Calculated properties

Q: What does r2SCAN+rVV10 give for the band of the Si-O stretch of OH bonded to Si (mixed with the bend of OH bonded to Si; motion of the slab's own bonds; the higher in wavenumber of 2 such; 4 modes per cell) at the reacting site after the step O-H* + Si(nPr)(OMe)3 → O-Si(nPr)(OMe)2* + MeOH on low-cristobalite SiO₂(101) (single-silanol coverage: 4.9 nm⁻²) (slab model with a cell area of 1.6 nm²) (remark: such values missed their lab check in r2SCAN+rVV10; the product may have lower forms)?
A: The minimum harmonic wavenumber among the band's modes is 957 cm^-1, the ν̃_harm of the band's highest-wavenumber component is 1009 cm^-1, the band position in the harmonic approximation with the electric vector perpendicular to the surface is 963 cm^-1 and the harmonic frequency for in-plane polarization is 970 cm^-1.

Task: estimate the r2SCAN+rVV10 result for the band of the bend of GeH bonded to three Ge (10 modes per cell) at the reacting site before the step Ge-H* + SiMe3(NMe2) → Ge-SiMe3* + HNMe2 on hydrogen-terminated germanium (111) with one hydrogen atom on every surface atom (slab model with a cell area of 1.2 nm²).
Answer: minimum harmonic wavenumber among the band's modes 559 cm^-1 and ν̃_harm of the band's highest-wavenumber component 574 cm^-1

Q: What does r2SCAN+rVV10 give for the band of the umbrella of CH3 bonded to N (6 modes per cell) at the reacting site after the step N-H* + Hf(NMe2)4 → N-Hf(NMe2)3* + HNMe2 on (101̄0) surface of β-Si₃N₄ bearing 4.5 NH₂ and 4.5 NH per square nanometer (slab model with a cell area of 1.3 nm²) (remark: such values missed their lab check in r2SCAN+rVV10; the product may have lower forms)?
A: The minimum harmonic wavenumber among the band's modes is 1413 cm^-1 and the ν̃_harm of the band's highest-wavenumber component is 1449 cm^-1.

Task: estimate the r2SCAN+rVV10 result for the band of the bend of CH bonded to two C and Ru (mixed with the C-C stretch of CH bonded to two C and Ru; the 4th highest in wavenumber of 7 such; 2 modes per cell) at the reacting site after the step Ru(chd)(CO)3 → Ru(chd)(CO)2* + CO (chd = 1,3-cyclohexadiene) on (0001)-oriented α-Al₂O₃ with a hydroxylated surface (15.3 bridging OH sites/nm²) (slab model with a cell area of 1.4 nm²) (remark: such values missed their lab check in r2SCAN+rVV10; the product may have lower forms).
Answer: minimum harmonic wavenumber among the band's modes 1100 cm^-1 and ν̃_harm of the band's highest-wavenumber component 1126 cm^-1

Task: estimate the r2SCAN+rVV10 result for the band of the rock of CH3 bonded to Si (mixed with the antisymmetric Si-C stretch of CH3 bonded to Si; the 3rd highest in wavenumber of 3 such; 2 modes per cell) at the reacting site after the step SiMe3(NMe2) → SiMe3* + NMe2* on bare InAs(110) (slab model with a cell area of 1.6 nm²) (remark: the product may have lower forms).
Answer: minimum harmonic wavenumber among the band's modes 685 cm^-1 and ν̃_harm of the band's highest-wavenumber component 705 cm^-1

Q: What does r2SCAN+rVV10 give for the band of the skeletal bend at CH bonded to two C and Ru (the 3rd highest in wavenumber of 3 such; 3 modes per cell) at the reacting site after the step RuCp2 → Ru(C5H5)* + C5H5* on bare Ru(0001) (1.0 nm² cell) (remark: such values missed their lab check in r2SCAN+rVV10; the product may have lower forms)?
A: The minimum harmonic wavenumber among the band's modes is 577 cm^-1 and the ν̃_harm of the band's highest-wavenumber component is 595 cm^-1.

Task: estimate the r2SCAN+rVV10 result for the band of the symmetric C-H stretch of CH3 bonded to Sn (3 modes per cell) at the reacting site before the step O-SnMe3* + H2O → O-SnMe2(OH)* + CH4 (earlier: SnMe4 binds at O-H and loses Me as CH4) on a-InGaZnO₄ (6.9 OH/nm²) (slab model with a cell area of 1.2 nm²) (remark: such values missed their lab check in r2SCAN+rVV10; one small patch, and a learned potential made the glass).
Answer: minimum harmonic wavenumber among the band's modes 3018 cm^-1, ν̃_harm of the band's highest-wavenumber component 3027 cm^-1, band position in the harmonic approximation with the electric vector perpendicular to the surface 3020 cm^-1 and harmonic frequency for in-plane polarization 3025 cm^-1

Task: estimate the r2SCAN+rVV10 result for the band of the symmetric C-H stretch of CH3 bonded to Pt (3 modes per cell) at the reacting site after the step Pt(MeCp)Me3 → C9H15Pt* + H* (Pt(MeCp)Me3 dissociates at a C-H bond of the ring's methyl) on Ir(111), with a quarter layer of O in fcc hollows (2×2) (slab model with a cell area of 1.0 nm²) (remark: such values missed their lab check in r2SCAN+rVV10; the product may have lower forms).
Answer: minimum harmonic wavenumber among the band's modes 2998 cm^-1 and ν̃_harm of the band's highest-wavenumber component 3024 cm^-1